DFT results

formula & symmetry & method & remark & result \\
\hline
CsPH & #12 & PBEsol & without LO-TO splitting & top optical phonon 2167 cm-1 \\
Pd3NiSn2Sb6 & R-3 & vdW-DF-C09 & - & density of states within about 0.4 eV of the Fermi level 0.433 states/eV per atom \\
CaTlInPbCl6 & R3 & SCAN & - & computed band gap 3.9 eV \\
BaAl$_2$Ti$_2$O$_8$ & #147 & PBEsol & - & elastic Debye temperature 385.5 K \\